Computed values

Q: What does r2SCAN with semicore states give for an In atom (bonded to 5 O at 2.07 to 2.18 Å) in low-density non-crystalline InGaZnO4 (mass density 5.53 g/cm³) (melt-quench model no. 7, without defects) (remark: such values missed their lab check, which had only other elements; a learned potential made the glass)?
A: The ¹¹⁵In quadrupolar coupling constant C_Q is 306 MHz.